First-principles data

With BEEF-vdW, we obtain for monoclinic Sn2CaSb2 [#11] (remark: doubtful) a DOS within ~0.4 eV of E_F of 0.446 states/eV per atom. With HSEsol, we obtain for monoclinic LiPtLa2InMg3 [#8] a DOS within ~0.4 eV of E_F of 0.512 states/eV per atom. Calculations on Zn substituting for Ir in A15 V3Ir [Pm-3n] (1 in 8) with r2SCAN+SOC yield a DOS within ~0.4 eV of E_F of 0.787 states/eV per atom. With r²SCAN, we obtain for tetragonal Ni5FeP [#123] a DOS within ~0.4 eV of E_F of 0.476 states/eV per atom, a spin polarization ratio near the Fermi energy of -28.46 % and a maximum atom-resolved spin moment of 3.411 Bohr magnetons.